DFT results

According to r²SCAN, GaTaO₄ (Pnc2, #30) has a bulk modulus K of 215 GPa.
According to r²SCAN, CaIrCu (Imma, #74) has a bulk modulus K of 122 GPa.
According to r²SCAN, Ta₂₄W₇Ga (Fm3̄m, #225) has a bulk modulus K of 221 GPa.
According to r²SCAN, Eu₂VO₄ (I4/mmm, #139) has a bulk modulus K of 164 GPa.